Simulation summary

β-Cr₂N (P3̄1m, #162), O(N) center (site 1 of 2), 1 in 9 / PBEsol / substitution energy: -0.20 eV
strontium hafnium titanium oxide Sr₂HfTiO₆ (I4/m, #87), Bi(Ti) center, 1 in 4 / PBEsol (remark: doubtful) / substitution energy: 7.97 eV
ordered Ge₀.₃Si₀.₇ (C2, #5), P(Ge) center (site 1 of 2), 1 in 9 / PBE / substitution energy: 0.32 eV
SiC (P3m1, #156), P(C) center (site 2 of 5), 1 in 20 / PET-OMat-S (machine-learned potential) / substitution energy: 1.78 eV
ordered InTe₀.₅Se₀.₅ (P1, #1), As(Se) center (site 3 of 4), 1 in 8 / PBE+D3(BJ) (remark: doubtful) / substitution energy: 1.39 eV
zinc thallium gallium oxide ZnTlGaO₄ (R3m, #160), F(O) center (next to 1 Ga), 1 in 16 / PBE / substitution energy: -1.07 eV
titanium tin sulfide TiSnS₄ (P3̄m1, #164), As(S) center (next to 3 Ti), under -1.2% of biaxial strain in the (0001) plane, 1 in 16 / PBE+D3(BJ) / substitution energy: 2.09 eV
rutile TiO₂ (P4₂/mnm, #136), Ge(Ti) center, 1 in 8 / PET-OMat-S (machine-learned potential) / substitution energy: 4.40 eV